Computed values

NiCl₂(101̄4) facet, reaction Ni* + 2 Cl* + HNMe2(g) → Ni vacancy + NiCl(NMe2)(g) + HCl(g) at a top Ni atom (originally bonded to 5 Cl), simulation cell with a 1.44 nm² cross-section parallel to the surface by RPBE//r2SCAN+rVV10 (remark: r2SCAN+rVV10 missed its lab check on which materials etch) → overall reaction energy, normalised to the number of atoms removed 2.03 eV
1 ML H(fcc)/Ru(0001), bis(ethylcyclopentadienyl)ruthenium adsorbed, cell footprint 1.01 nm² by r2SCAN+rVV10 (remark: not checked against measurements) → adsorption energy for molecular (undissociated) adsorption, negative if favourable -0.95 eV
Si0.5Ge0.5(100)-(2×1), with one H on each dimer atom, after adsorbing 13.1 O per nm², reaction H2O(g) → O(surface) + H2(g), 1.23 nm² cell by HSE06//r2SCAN+rVV10 (remark: r2SCAN+rVV10 missed its lab check on metals; a rebuilt layer, which a real surface needn't reach; one random arrangement of the alloy) → mean reaction energy between zero coverage and this coverage -1.08 eV
InGaZnO₄ (P2/m, no. 10), N at an interstitial site, ordered cation arrangement, most stable configuration along its hopping path by HSE06 hybrid DFT (remark: a rival form or path lies close; not checked against measurements) → lowest eigenvalue of the elastic dipole tensor in charge state -1, with the Fermi level at the VBM (positive for lattice expansion) 4.3 eV, middle of the three eigenvalues of the elastic dipole P, charge state q = -1, Fermi level pinned at the VBM, P > 0 for expansion 13.2 eV, largest eigenvalue of the defect force-dipole tensor at charge -1, with the Fermi level at the valence band edge (positive when the defect expands the lattice) 23.0 eV
gas-phase dissociative ionization e⁻ + MgMe(NH2) → MgMe + NH2⁺ + 2 e⁻ by CCSD(T)//ωB97X-D3(BJ) (remark: not checked against measurements) → thermochemical threshold Eth(0 K) 14.79 eV
surface reaction CH₂C(O)O* + O* ⟶ CHC(O)O* + OH* on the Mo(110) slab by optB88-vdW//rev-vdW-DF2 (remark: the same calculation in rev-vdW-DF2 missed its lab check) → transition-state energy relative to the separately adsorbed reactants 1.72 eV
CH₃CHCH₂ adsorbed on the Ni (111) facet by detailed balance with unit sticking on r2SCAN+rVV10//rev-vdW-DF2 (remark: the same calculation in rev-vdW-DF2 missed its lab check on binding energies) → log10 of the rate constant for desorption in s⁻¹ at 200 °C 3.6, log10 of the rate constant for desorption in s⁻¹ at 300 °C 6.0, log10 of the rate constant for desorption in s⁻¹ at 400 °C 7.6
thiophene adsorbed on α-cristobalite SiO2(101) with 2.4 OSiMe3 and 2.4 OH per nm², coverage 0.61 per nm², intact by rev-vdW-DF2//r2SCAN+rVV10 (remark: not checked against measurements; one of several forms of this termination) → adsorption energy, negative when adsorption is favourable -0.46 eV
free pair of neutral sodium and argon atoms, lowest electronic state found, head-on collision, vs. center-of-mass energy by scalar-relativistic MP2 (remark: not checked against measurements) → r_min at 1000 eV 0.3935 Å, r_min at 3000 eV 0.2386 Å
H-passivated Si(100)-2×1 with each dimer atom bonded to one H, reaction butanal → C4H8O(H)* (in which the surface's Si-H bond parts, with what it took from the surface in brackets), cell footprint 1.18 nm² by r2SCAN+rVV10 (remark: this method missed its lab check on barriers) → activation barrier from the adsorbed state 1.16 eV, saddle-point energy relative to the isolated reactants 0.82 eV
reaction Ti(N(CH3)2)2Cl2* + H* → Ti(N(CH3)2)Cl2* + HN(CH3)2* on Al-terminated Al3Ti(110) by RPBE//rev-vdW-DF2 (remark: this method puts whole depositions too far uphill) → reaction energy E_rxn, non-interacting separate adsorbates -0.56 eV
free-standing HfO₂(111) (cubic P4̄3m parent phase, thickness of 4 cation layers), pristine surface, fixed symmetry by r2SCAN+rVV10 (remark: not checked against measurements; keeps its phase only while its symmetry is held) → interlayer separation Δz between cation planes 1 and 2 (plane 1 on the higher-vacuum-level side) 2.871 Å, interlayer separation Δz between cation planes 2 and 3 (plane 1 on the higher-vacuum-level side) 2.926 Å, interlayer separation Δz between cation planes 3 and 4 (plane 1 on the higher-vacuum-level side) 2.869 Å
4H-SiC, Y incorporated on the C sublattice, substitutional site 2a, coordination number 4 with Si ligands, mean bond length at the site 1.89 Å by HSE06 hybrid DFT (remark: the host's gap may be too narrow; not checked against measurements) → (4+/3+) charge transition level above the VBM 0.50 eV, (4+/3+) charge transition level below the CBM 2.64 eV, (3+/2+) charge transition level above the VBM 1.22 eV, (3+/2+) charge transition level below the CBM 1.92 eV, (2+/+) charge transition level above the VBM 1.96 eV, (2+/+) charge transition level below the CBM 1.18 eV
aqueous equilibrium [VOF3(OH)(H2O)]⁻ ⇌ [VO2F3]²⁻ + H2O + H⁺ by r2SCAN-D4/SMD//B3LYP-D4 with no outer waters and a literature proton hydration energy (remark: the same calculation in ωB97M-V/SMD missed its lab check; the method's mean absolute error on like measurements is 4.0 log units) → acid dissociation exponent at 25 °C 6.8
gas-phase reaction GaMe2(NHMe) → GaHMe2 + HN=CH2 by ωB97M-V//PBE0-D3(BJ) (remark: not checked against measurements) → Δ‡H at 298 K (one step) 163.7 kJ/mol, ΔG‡ (298 K, 1 bar), one step 168 kJ/mol, ΔG‡ (500 K, 1 bar), one step 170 kJ/mol, ΔG‡ (700 K, 1 bar), one step 172 kJ/mol
near-interface dangling-bond defect on a Si atom bonded to three C atoms, in SiO₂ on the polar (0001)/(000-1) surfaces of 4H-SiC, 0.8 Å into the 4H-SiC from interface 1, the Si face, (0001), of 4H-SiC against SiO2, total charge 0, reaction: Si-H + H2O → Si-OH + H2 by HISS + transition-state theory with a kT/h prefactor (remark: one path at one site in one model; not checked against measurements) → order of magnitude, log10(k/s⁻¹), of the forward rate with zero-point vibrational energy correction at 125 °C -12.6, order of magnitude, log10(k/s⁻¹), of the forward rate with zero-point vibrational energy correction at 400 °C -2.0, zero-point-corrected log10 of the reverse reaction rate in s⁻¹ at 125 °C -15.5, zero-point-corrected log10 of the reverse reaction rate in s⁻¹ at 400 °C -3.7
amorphous In-Zn oxide (In:Zn = 1:1), O atom (bonded to 2 In and 1 Zn; 3.86 Å from the defect) at interstitial H (charge -1; as H on metal; nearest metals In at 1.8 Å, Zn at 1.9 Å, In at 2.5 Å, In at 2.8 Å and Zn at 2.8 Å) by r2SCAN meta-GGA (remark: not checked against measurements; a learned potential made the glass; usually not the lowest form at this charge; without the cell's charged background, about 0.2 eV higher per unit of positive charge; with the core hole its sign may differ) → initial-state O 1s core-level binding energy shift relative to the O average in the defect-free film -0.03 eV, change in the atom's initial-state O 1s binding energy on introducing the defect 0.07 eV
polar orthorhombic (Pca21) HfO₂ with N on 3.12% of the anion sites and compensating vacancies on 1.56% of the O sites, Hf₃₂O₆₁N₂ supercell, -2% biaxial strain in the (111) film plane, monodomain, long axis in direction 1 and fluorite-referenced polarization in direction 3 by DFT-LDA (remark: not checked against measurements) → elastic stiffness C11 462 GPa, elastic stiffness C22 427 GPa, elastic stiffness C33 421 GPa, elastic stiffness C23 155 GPa, elastic stiffness C13 159 GPa, elastic stiffness C12 200 GPa
bilayer of H-MoSTe (S-Mo-Te from the bottom) on MoSe2 midway between AbA BcB and AbA CaC stacking, stacking written from the bottom layer up, anion sites capitalized, lattice mismatch fully accommodated by strain by optB86b-vdW (remark: not checked against measurements; sensitive to the choice of valence shells) → stacking energy relative to AbA BcB 22.45 meV per unit cell, vertical separation between the closest atomic planes of neighboring layers 3.159 Å
W(110) (clean surface), reaction [S]* + Hf(NMe2)4 → NMe2* + [S]Hf(NMe2)3* (Hf(NMe2)4 = tetrakis(dimethylamido)hafnium) at a full inhibitor layer of butanethiol (bound by BuSH → C4H9* + S* + ½ H2; 2.7 per nm²), 1.48 nm² periodic slab, gas held at 10 Pa by transition-state theory on r2SCAN+rVV10 (remark: not checked against measurements; from a constrained structure, not a true saddle; with estimated vibrations) → log10(A / s⁻¹) for the reaction from the adsorbed state at 250 °C 8.5, log10 of the rate constant from the adsorbed state in s⁻¹ at 250 °C -1.6
an extra Ru atom in amorphous Al3O3N, charge +1, mean over cells by HSE06 on r2SCAN geometries (remark: not checked against measurements; a learned potential made the glass; an electronic state is unsure) → diffusion barrier for 10 Å of travel starting at the global-minimum site 2.56 eV
gaseous chlorodimethylindium (InMe2Cl), In atom (bonded to 2 C and Cl), molecule in isolation by RPBE ΔSCF on r2SCAN+rVV10 geometries (remark: its lab check passed, but lacked some of these elements; its calibration, in a metal, may not carry over) → In 3d5/2 BE (vs. E_vac, one-point calibration to experiment) 451.33 eV
a free-standing (111) film of 5 cation layers cut from polar orthorhombic (Pca21) ZrO2, polar axis c, with 1 × (O replaced by N on the positive face and H⁺ added on the negative face) per 46 Å² cell by r2SCAN on r2SCAN+rVV10 geometries (remark: not checked against measurements) → surface energy σ (mean of both faces, relative to the crystal and free NH3 and H2O at 0 K) 1.46 J/m^2, energy with respect to the bulk monoclinic (P21/c) phase and isolated NH₃ and H₂O molecules at 0 K 466.7 meV per cation, energy of the parent bulk crystal relative to the bulk monoclinic (P21/c) phase 50.0 meV per cation, ΔE_rxn per surface charge pair for bare slab + NH₃ → modified slab + H₂O 0.632 eV
SiClF₂* dissociation to SiClF* + F* on Si-terminated IrSi(011) (cell axes ordered b < a < c) by r2SCAN+rVV10//rev-vdW-DF2 (remark: the same calculation in rev-vdW-DF2 missed its lab check) → reaction barrier measured from the adsorbed reactant 0.28 eV
bare CoSi2(111), ending in a Si-Co-Si trilayer, surface Co atom (bonded to 7 Si, and to Br of the adsorbate; 0.5 Å below the adsorbate-free surface's top heavy atom; one of 2 alike) beside reacted Br2 (split into 2 × Br (on Co and Si)), coverage 0.91 per nm² by r2SCAN ΔSCF on r2SCAN+rVV10 geometries (remark: its lab check passed, but had no case like this; its calibration, in a metal, may not carry over; other products may be lower) → cobalt 2p3/2 electron binding energy below the Fermi level after calibration against a single experimental peak 778.23 eV
wurtzite AlN, Ti incorporated on the Al sublattice next to H at an interstitial site, ground-state configuration in each charge state by r2SCAN meta-GGA (remark: the pair may not be bound; not checked against measurements) → (2+/0) charge transition level above the VBM 1.67 eV, d(ET − EV)/dp, +2/0 level -2 meV/GPa, pressure coefficient of EC − ε(+2/0) 44 meV/GPa
decomposition of surface-bound Al(CH₃)₂Cl₂ to surface-bound Al(CH₃)Cl₂ and CH₃ on aluminum-terminated RuAl(100) by optB88-vdW//rev-vdW-DF2 (remark: the same calculation in rev-vdW-DF2 missed its lab check) → reaction barrier measured from the adsorbed reactant 0.30 eV
(0001)-oriented wurtzite Al₀.₈₆Sc₀.₁₄N between shorted (111)-oriented platinum electrodes, 8 cation monolayers, chemically ordered with zigzag rows of the minor cation, single-domain state, abrupt contacts to fcc Pt strained onto the film by r2SCAN+rVV10 (remark: not checked against measurements) → zero-field surface-normal polarization of the local structure at mid-thickness (layered hexagonal P6₃/mmc phase taken as P = 0) 124.1 μC cm⁻², D at the film center 124.7 μC cm⁻², through-thickness strain in the middle of the film relative to bulk strained to the same in-plane lattice 0.0 %, mean bulk cation–anion polar displacement along the out-of-plane direction 0.56 Å
rocksalt-phase Al₀.₇₅Sc₀.₂₅N, O on 12.5% of anion sites, compensating cation vacancies on 4.17% of cation sites, no applied stress, one SQS realization with cell contents Al₃₄Sc₁₂N₄₂O₆ by r2SCAN+rVV10 → O effective coordination number 4.5, average bond distance of O to its bonded neighbors 2.037 Å
In-Ga-Zn oxide (amorphous, 5:1:3 metal atomic ratio), O atom (neighbours Ga at 1.90 Å (which has 5 O), In at 2.09 Å (6 O), In at 2.14 Å (6 O)), non-defective cell, melt-quench realization 3, spectrum broadened by 1 eV, photon energies calibrated using the experimental ZnO peak by r2SCAN with half a core hole (remark: such values missed their lab check; a learned potential made the glass) → O K-edge absorption onset at a cross section of 0.25 Mb 531.69 eV, centre of gravity of the oxygen K-edge X-ray absorption spectrum over 528–548 eV 538.64 eV, position of the 1st of 2 absorption peaks at the O K edge 535.3 eV, position of the 2nd of 2 oxygen K-edge absorption peaks 539.7 eV
gaseous MoCl3(OtBu), name: (tert-butoxo)trichloromolybdenum by ωB97M-V//ωB97X-D3(BJ) (remark: not checked against measurements) → IP_vert 8.34 eV, adiabatic ionization potential 7.89 eV, vertical EA 1.41 eV, adiabatic EA 2.38 eV, vertical detachment energy (VDE) of the anion 3.21 eV
bare cubic TaN(100), distorted, surface Ta atom (bonded to 5 N, and to O of the adsorbate; level with the adsorbate-free surface's top heavy atom; one of 2 alike) beside reacted O2 (split into 2 × O (on Ta)), coverage 0.65 per nm² by RPBE ΔSCF on r2SCAN+rVV10 geometries (remark: its lab check passed, but had no case like this; the thin slab distorts; the surface is metastable, as it has a lower form; the slab is probably too thin, so it may be 0.4 eV off; other products may be lower) → Ta 4f7/2 binding energy shift relative to the substrate peak 0.39 eV